monoclinic HfO2 (P21/c), S on O's site next to a vacancy of O, in the lowest form on its migration path
functional: DFT-HSE06
remark: a rival form or path lies close; not checked against measurements
lowest principal value of the elastic dipole (positive if it expands the crystal) (charge +2, Fermi level at the valence band top): 6.0 eV
middle principal value of the elastic dipole (positive if it expands the crystal) (charge +2, Fermi level at the valence band top): 11.9 eV
highest principal value of the elastic dipole (positive if it expands the crystal) (charge +2, Fermi level at the valence band top): 16.1 eV

4H-SiC (P63mc, no. 186), P atom occupying a Si lattice site neighboring a N atom occupying a C lattice site, ground-state structure at each charge state q
functional: DFT-HSE06
remark: the pair may not be bound; not checked against measurements
lowest principal value of the elastic dipole (positive if it expands the crystal) (charge +2, Fermi level at the valence band top): -13.1 eV
middle principal value of the elastic dipole (positive if it expands the crystal) (charge +2, Fermi level at the valence band top): -4.0 eV
highest principal value of the elastic dipole (positive if it expands the crystal) (charge +2, Fermi level at the valence band top): -3.7 eV

theta-Al2O3, interstitial H neighboring interstitial H, ground-state structure at each charge state q
functional: DFT-r2SCAN
remark: the pair may not be bound; not checked against measurements
lowest principal value of the elastic dipole (positive if it expands the crystal) (charge +2, Fermi level at the valence band top): -0.6 eV
middle principal value of the elastic dipole (positive if it expands the crystal) (charge +2, Fermi level at the valence band top): 7.9 eV
highest principal value of the elastic dipole (positive if it expands the crystal) (charge +2, Fermi level at the valence band top): 12.4 eV

InGaZnO4 (P2/m, no. 10), O vacancy neighboring a N atom occupying an O lattice site, ordered cation distribution, stable (not metastable) configuration for each charge state
functional: DFT-HSE06
remark: not checked against measurements
lowest principal value of the elastic dipole (positive if it expands the crystal) (charge -1, Fermi level at the valence band top): -6.3 eV
middle principal value of the elastic dipole (positive if it expands the crystal) (charge -1, Fermi level at the valence band top): -3.4 eV
highest principal value of the elastic dipole (positive if it expands the crystal) (charge -1, Fermi level at the valence band top): -2.1 eV